Computed values

With r²SCAN, we obtain for In3AlO6 (Ia-3, cubic) a shear modulus μ of 79 GPa and an E-modulus of 208 GPa. Calculations on CaHfS3 (Pnma) with r²SCAN yield a shear modulus μ of 45 GPa and an E-modulus of 113 GPa. Calculations on W7Mo24Cr (Fm-3m, cubic) with r²SCAN yield a shear modulus μ of 133 GPa and an E-modulus of 344 GPa. With r²SCAN, we obtain for Mg15OsSi16O48 (Cm, monoclinic) a shear modulus μ of 107 GPa and an E-modulus of 276 GPa. Calculations on Ba3Ho4O9 (R32, rhombohedral) with r2SCAN+rVV10 yield a shear modulus μ of 54 GPa and an E-modulus of 141 GPa. Calculations on Ir5Be6Ga (Immm) with r²SCAN yield a shear modulus μ of 121 GPa and an E-modulus of 310 GPa. Calculations on Mg2Al2Se5 (P-3m1, trigonal) with r2SCAN+rVV10 yield a shear modulus μ of 22 GPa and an E-modulus of 57 GPa. Calculations on Ag2HgSiTe3Se (Cm, monoclinic) with r2SCAN+rVV10 yield a shear modulus μ of 11 GPa and an E-modulus of 31 GPa.